When Fe_Si at the C-core 90° Shockley partial in the basal plane of carborundum (SiC) in No. 186 (4H polytype, Burgers vector 1/3⟨1-100⟩, line along ⟨11-20⟩, glide plane (0001), core structure: glide set, with the double-period reconstruction, one defect per 12.3 Å of line) is calculated with DFT (r2SCAN), the distance from Fe to its nearest atom (in the bulk, charge -1) is 2.00 Å, the Löwdin charge of Fe (in the bulk, charge -1) is 1.37 e and the Hirshfeld moment of Fe (in the bulk, charge -1) is 3.66 μB.